Computed values

- hexagonal Rb5AgTe3 (P-62m): GGA-PBE theoretical smallest direct gap 1.174 eV
- tetragonal ordered SrZr0.5Ti0.5O3 (I4/m), on the lattice of Sr2HfZrO6: GGA-PBE theoretical smallest direct gap 2.423 eV
- ordered W0.5Mo0.5Te2, 2D sheet, -1.2% biaxial strain in its plane: LDA+SOC theoretical smallest direct gap 0.965 eV
- trigonal ordered MgS0.5Se0.5 (P3m1): GGA-PBEsol theoretical smallest direct gap 2.739 eV
- trigonal Cd5ZnS3Se3 (P3m1), -1% biaxial strain in the (0001) plane: HSE06@PBE theoretical smallest direct gap 1.449 eV
- ScN (P63/mmc): B3PW91 theoretical smallest direct gap 2.595 eV [experimental value: ScN (rock-salt, Fm-3m): smallest direct gap = 2.1 eV]
- trigonal ordered AlSe0.75S0.25 (P3m1): r²SCAN+D4 theoretical smallest direct gap 2.728 eV
- triclinic ordered BeI1.25Br0.75 (P1): HSE06@PBE theoretical smallest direct gap 5.407 eV